Simulation summary

Task: estimate the r2SCAN shifted to the HSE06 gap result for Ac3Ga5SnO14 (space group P321).
Answer: ordinary-ray index of refraction at a wavelength of 589 nm 1.89 and index of refraction for c-polarized light (589 nm) 1.90

Task: estimate the r2SCAN+U shifted to the HSE06 gap result for RbU3O9 (space group Cmmm).
Answer: a-axis refractive index at 589 nm 2.11, index of refraction along b at a wavelength of 589 nm 2.12 and index of refraction for c-polarized light (589 nm) 2.17

Task: estimate the r2SCAN+rVV10 shifted to the HSE06 gap result for C$_{10}$H$_{12}$MnN$_{6}$O$_{2}$Se$_{2}$ (space group No. 14).
Answer: refractive index n for 589 nm light polarised almost normal to the a–b plane 1.71, index of refraction along b at a wavelength of 589 nm 1.76 and refractive index at 589 nm in a direction 4° from the a axis 1.80

Q: What does r2SCAN shifted to the HSE06 gap give for Mg$_{2}$(Se$_{2}$O$_{5}$)(SeO$_{3}$) (space group No. 2)?
A: The refractive index at 589 nm in a direction 41° from the b axis is 1.82, the refractive index at 589 nm in a direction 49° from the a axis is 1.88 and the refractive index at 589 nm in a direction 42° from the a axis is 2.00.

Q: What does r2SCAN+rVV10 shifted to the HSE06 gap give for C$_{6}$H$_{14}$Cl$_{2}$FeNO$_{5}$ (space group No. 2)?
A: The refractive index at 589 nm in a direction 40° from the a axis is 1.63, the refractive index at 589 nm in a direction 40° from the b axis is 1.67 and the 589 nm refractive index for polarization 32° off the c-axis is 1.69.

As measured, PbI2 (P-3m1) has a refractive index of 2.8 (at 589 nm, in the basal plane) and a refractive index of 2.13 (at 589 nm, along c).
Q: What does r2SCAN shifted to the HSE06 gap+SOC give for 6R-PbI2 (space group R-3m)?
A: The ordinary-ray index of refraction at a wavelength of 589 nm is 3.04 and the index of refraction for c-polarized light (589 nm) is 2.79.

Task: estimate the r2SCAN shifted to the HSE06 gap result for HfZrPd$_{2}$Sn$_{2}$ (space group No. 6).
Answer: n(589 nm, E ⊥ ab) 4.75, index of refraction along b at a wavelength of 589 nm 4.77 and a-axis refractive index at 589 nm 4.80

Q: What does r2SCAN shifted to the HSE06 gap give for Tl$_{2}$Hg(SeO$_{3}$)$_{2}$ (space group No. 166)?
A: The ordinary-ray index of refraction at a wavelength of 589 nm is 2.20 and the index of refraction for c-polarized light (589 nm) is 2.12.

Task: estimate the r2SCAN shifted to the HSE06 gap result for Cu$_{2}$ZnO$_{4}$ (space group No. 141).
Answer: ordinary-ray index of refraction at a wavelength of 589 nm 2.98 and index of refraction for c-polarized light (589 nm) 2.17

Task: estimate the r2SCAN+rVV10 shifted to the HSE06 gap result for C9H14Br4 (space group P-1).
Answer: 589 nm refractive index for polarization 23° off the c-axis 1.75, refractive index at 589 nm in a direction 32° from the b axis 1.77 and refractive index at 589 nm in a direction 33° from the a axis 1.80

Q: What does r2SCAN+rVV10 shifted to the HSE06 gap give for dysprosium iodide (DyI$_{3}$) (space group No. 12)?
A: The n(589 nm, E ⊥ ab) is 2.15, the a-axis refractive index at 589 nm is 2.20 and the index of refraction along b at a wavelength of 589 nm is 2.20.

Task: estimate the r2SCAN shifted to the HSE06 gap result for CaLaGa$_{3}$O$_{7}$ (space group No. 4).
Answer: index of refraction along b at a wavelength of 589 nm 1.83, index of refraction for c-polarized light (589 nm) 1.83 and a-axis refractive index at 589 nm 1.85

Q: What does r2SCAN+rVV10 shifted to the HSE06 gap give for RbTmGeTe$_{3}$ (space group No. 11)?
A: The 589 nm refractive index for polarization 19° off the c-axis is 2.87, the index of refraction along b at a wavelength of 589 nm is 3.34 and the refractive index at 589 nm in a direction 41° from the a axis is 3.24.

Q: What does r2SCAN+rVV10 shifted to the HSE06 gap give for Cs$_{2}$AcBiSe$_{4}$ (space group No. 10)?
A: The refractive index n for 589 nm light polarised almost normal to the a–b plane is 2.64, the refractive index at 589 nm in a direction 5° from the a axis is 2.81 and the index of refraction along b at a wavelength of 589 nm is 2.95.

Q: What does r2SCAN+U shifted to the HSE06 gap give for Li$_{3}$MoCl$_{6}$ (space group No. 163)?
A: The ordinary-ray index of refraction at a wavelength of 589 nm is 1.88 and the index of refraction for c-polarized light (589 nm) is 1.90.

Q: What does r2SCAN shifted to the HSE06 gap give for Ba2SmCu3O6 (space group P4/mmm)?
A: The ordinary-ray index of refraction at a wavelength of 589 nm is 2.45 and the index of refraction for c-polarized light (589 nm) is 2.03.

Q: What does r2SCAN+U shifted to the HSE06 gap give for Na$_{3}$Ni(AsO$_{4}$)(CO$_{3}$) (space group No. 11)?
A: The index of refraction along b at a wavelength of 589 nm is 1.62, the refractive index at 589 nm nearly normal to the bc plane is 1.66 and the 589 nm refractive index for polarization 5° off the c-axis is 1.70.

Task: estimate the r2SCAN+rVV10 shifted to the HSE06 gap result for α-tetraphosphorus trisulfide diiodide.
Answer: 589 nm refractive index for polarization 27° off the c-axis 2.43, refractive index at 589 nm in a direction 19° from the b axis 2.60 and refractive index at 589 nm in a direction 32° from the a axis 2.66

Q: What does r2SCAN shifted to the HSE06 gap give for Na$_{2}$CuPd$_{2}$O$_{6}$ (space group No. 12)?
A: The n(589 nm, E ⊥ ab) is 2.15, the a-axis refractive index at 589 nm is 2.64 and the index of refraction along b at a wavelength of 589 nm is 2.68.

Task: estimate the r2SCAN shifted to the HSE06 gap result for La$_{5}$Rh$_{2}$O$_{12}$ (space group No. 12).
Answer: RI (λ = 589 nm, close to the ac-plane normal) 1.90, 589 nm refractive index for polarization 4° off the c-axis 2.41 and refractive index at 589 nm nearly normal to the bc plane 3.06

Q: What does r2SCAN shifted to the HSE06 gap give for Li$_{3}$AgO$_{3}$ (space group No. 136)?
A: The ordinary-ray index of refraction at a wavelength of 589 nm is 2.63 and the index of refraction for c-polarized light (589 nm) is 1.78.

Task: estimate the r2SCAN shifted to the HSE06 gap+SOC result for Pb$_{3}$ZrF$_{10}$ (space group No. 63).
Answer: a-axis refractive index at 589 nm 1.83, index of refraction along b at a wavelength of 589 nm 1.82 and index of refraction for c-polarized light (589 nm) 1.84

Q: What does r2SCAN+rVV10 shifted to the HSE06 gap give for NaTl$_{3}$Np$_{2}$S$_{6}$ (space group No. 12)?
A: The refractive index at 589 nm in a direction 39° from the b axis is 2.89, the 589 nm refractive index for polarization 41° off the c-axis is 2.90 and the refractive index at 589 nm in a direction 7° from the a axis is 3.17.

Q: What does r2SCAN+rVV10 shifted to the HSE06 gap give for ZnGaAlTe2Se2 (space group P1)?
A: The refractive index at 589 nm in a direction 23° from the a axis is 2.92, the refractive index at 589 nm in a direction 43° from the b axis is 2.94 and the 589 nm refractive index for polarization 34° off the c-axis is 3.02.